gaseous MoCl(PMe3)2, name: chlorobis(trimethylphosphine)molybdenum / G0W0@ωB97X-D3(BJ)//ωB97X-D3(BJ) (remark: not checked against measurements) / E_B of occupied level 1 (numbered from the HOMO, degenerate levels grouped) 5.3 eV / E_B of occupied level 2 (numbered from the HOMO, degenerate levels grouped) 6.3 eV / E_B of occupied level 3 (numbered from the HOMO, degenerate levels grouped) 6.7 eV / E_B of occupied level 4 (numbered from the HOMO, degenerate levels grouped) 7.0 eV / E_B of occupied level 5 (numbered from the HOMO, degenerate levels grouped) 9.5 eV / E_B of occupied level 6 (numbered from the HOMO, degenerate levels grouped) 9.9 eV
gaseous V(OMe), name: methoxovanadium / G0W0@ωB97X-D3(BJ)//ωB97X-D3(BJ) (remark: not checked against measurements) / E_B of occupied level 1 (numbered from the HOMO, degenerate levels grouped) 6.8 eV / E_B of occupied level 2 (numbered from the HOMO, degenerate levels grouped) 7.8 eV / E_B of occupied level 3 (numbered from the HOMO, degenerate levels grouped) 8.0 eV / E_B of occupied level 4 (numbered from the HOMO, degenerate levels grouped) 10.2 eV / E_B of occupied level 5 (numbered from the HOMO, degenerate levels grouped) 10.6 eV / E_B of occupied level 6 (numbered from the HOMO, degenerate levels grouped) 14.5 eV